Computed values

| Formula | Symmetry | Theory | Result |
|---|---|---|---|
| Fr2AgAuS2 | C2/m | r2SCAN meta-GGA | density 6.328 g/cm³; mean distance to the nearest neighbour 2.773 Å; mean distance from Ag to its 2 nearest neighbours 2.366 Å; mean distance from Au to its 2 nearest neighbours 2.326 Å |
| InAlZnO<sub>4</sub> | No. 160 | r2SCAN meta-GGA | density 5.737 g/cm³; mean distance to the nearest neighbour 1.946 Å; lattice constant a 3.257 Å; lattice constant c 25.64 Å; mean distance from the Al site to its 5 nearest neighbours 1.879 Å |
| Ir<sub>2</sub>Hg<sub>5</sub> | No. 12 | r2SCAN meta-GGA | density 14.74 g/cm³; mean distance to the nearest neighbour 2.702 Å; lattice constant a 13.17 Å; lattice constant b 4.548 Å; lattice constant c 5.378 Å; β of the conventional cell 104.0 ° |
| SrNb<sub>2</sub>S<sub>6</sub> | No. 12 | r2SCAN meta-GGA | density 3.325 g/cm³; mean distance to the nearest neighbour 2.386 Å; lattice constant a 11.93 Å; lattice constant b 4.677 Å; lattice constant c 9.115 Å; β of the conventional cell 113.8 ° |
| AuInGa<sub>2</sub> | No. 123 | r2SCAN meta-GGA | density 9.514 g/cm³; mean distance to the nearest neighbour 2.886 Å; lattice constant a 3.141 Å; lattice constant c 7.984 Å; mean distance from the Ga site to its 13 nearest neighbours 3.071 Å |
| TaWCN | No. 31 | r2SCAN meta-GGA | density 15.50 g/cm³; mean distance to the nearest neighbour 2.167 Å; lattice constant a 2.942 Å; lattice constant b 5.597 Å; lattice constant c 5.085 Å; mean distance from the W site to its 6 nearest neighbours 2.163 Å |
| L12 NbRu<sub>3</sub> | - | r2SCAN meta-GGA | density 11.34 g/cm³; mean distance to the nearest neighbour 2.738 Å; lattice constant a 3.871 Å; mean distance from the Ru site to its 12 nearest neighbours 2.738 Å |
| Y<sub>2</sub>Ni<sub>2</sub>GeSi | No. 187 | DFT (PBEsol) | density 6.272 g/cm³; mean distance to the nearest neighbour 2.565 Å; lattice constant a 4.097 Å; lattice constant c 7.210 Å; mean distance from the Y site to its 12 nearest neighbours 2.974 Å |
| SnPtS2Se2 | Cm | rev-vdW-DF2 | density 6.600 g/cm³; mean distance to the nearest neighbour 2.491 Å; lattice constant a 12.89 Å; lattice constant b 3.720 Å; lattice constant c 6.431 Å; β of the conventional cell 119.0 ° |
| Co<sub>2</sub>RuSn | No. 225 | r2SCAN meta-GGA | density 10.04 g/cm³; mean distance to the nearest neighbour 2.627 Å; lattice constant a 6.067 Å; mean distance from the Ru site to its 8 nearest neighbours 2.627 Å |
| CsKAgF<sub>5</sub> | No. 47 | r2SCAN meta-GGA | density 3.874 g/cm³; mean distance to the nearest neighbour 2.280 Å; lattice constant a 4.362 Å; lattice constant b 5.754 Å; lattice constant c 6.401 Å; mean distance from Cs to its 10 nearest neighbours 3.178 Å |
| Cd2Hg2SSeTe2 | Cmm2 | r2SCAN meta-GGA | density 6.594 g/cm³; mean distance to the nearest neighbour 2.661 Å; lattice constant a 8.928 Å; lattice constant b 8.946 Å; lattice constant c 6.257 Å; mean distance from Cd to its 4 nearest neighbours 2.722 Å |
| Li<sub>2</sub>LaBiSeS<sub>3</sub> | No. 6 | r2SCAN meta-GGA | density 4.772 g/cm³; mean distance to the nearest neighbour 2.708 Å; lattice constant a 6.746 Å; lattice constant b 4.119 Å; lattice constant c 7.102 Å; β of the conventional cell 108.8 ° |
| Zr2TaVN4 | P3m1 | r2SCAN meta-GGA | density 9.036 g/cm³; mean distance to the nearest neighbour 2.185 Å; lattice constant a 3.030 Å; lattice constant c 10.87 Å; mean distance from the Ta site to its 6 nearest neighbours 2.200 Å |
| LuInF<sub>4</sub> | No. 15 | r2SCAN meta-GGA | density 5.701 g/cm³; mean distance to the nearest neighbour 2.176 Å; lattice constant a 13.57 Å; lattice constant b 5.441 Å; lattice constant c 6.016 Å; β of the conventional cell 106.4 ° |
| CoBiS | No. 31 | r2SCAN meta-GGA | density 9.110 g/cm³; mean distance to the nearest neighbour 2.375 Å; lattice constant a 3.689 Å; lattice constant b 4.979 Å; lattice constant c 5.954 Å; mean distance from the Bi site to its 4 nearest neighbours 2.607 Å |